r2SCAN meta-GGA gives H interstitial in amorphous In-Si-O (In:Si = 14:1) (q = -1, O–H group with O–In = 2.20, 2.23, 2.42 Å and H···O = 2.09 Å to the next O) (remark: a learned potential made the glass; this method's wavenumbers just missed their lab check) a harmonic wavenumber of the O–H stretching mode of 3780 cm⁻¹, a length of the O–H bond of 0.963 angstrom and a net charge on H by Bader partitioning of 0.56 e.

r2SCAN meta-GGA gives interstitial H in amorphous Sn-Zn oxide (Sn:Zn = 1:2) (charge +1, as a hydroxyl whose O is bonded to Zn at 1.92 Å, Sn at 2.01 Å, with the next O 1.53 Å from H) (remark: a learned potential made the glass; this method's wavenumbers just missed their lab check) a harmonic wavenumber of the O–H stretching mode of 2525 cm⁻¹, a length of the O–H bond of 1.027 angstrom and a net charge on H by Bader partitioning of 0.65 e.

r2SCAN meta-GGA predicts that interstitial H in amorphous In2O3 (in cells of 150 atoms) (q = -1, O–H group with O–In = 2.21, 2.29, 2.30 Å and H···O = 1.89 Å to the next O) (remark: a learned potential made the glass; this method's wavenumbers just missed their lab check) has a harmonic wavenumber of the O–H stretching mode of 3332 cm⁻¹, a length of the O–H bond of 0.986 angstrom and a net charge on H by Bader partitioning of 0.60 e.

r2SCAN meta-GGA gives H interstitial in amorphous In-Sn-O (In:Sn = 9:1) (q = -1, O–H group with O–In = 2.24, 2.27, 2.37 Å and H···O = 1.9 Å to the next O) (remark: a learned potential made the glass; this method's wavenumbers just missed their lab check) a harmonic wavenumber of the O–H stretching mode of 3312 cm⁻¹, a length of the O–H bond of 0.988 angstrom and a net charge on H by Bader partitioning of 0.61 e.

r2SCAN meta-GGA predicts that interstitial H in amorphous In-Si-Zn oxide (In:Si:Zn = 3:1:2) (charge +1, as a hydroxyl whose O is bonded to Zn at 2.06 Å, In at 2.09 Å, with the next O 1.82 Å from H) (remark: a learned potential made the glass; this method's wavenumbers just missed their lab check) has a harmonic wavenumber of the O–H stretching mode of 3566 cm⁻¹, a length of the O–H bond of 0.972 angstrom and a net charge on H by Bader partitioning of 0.58 e.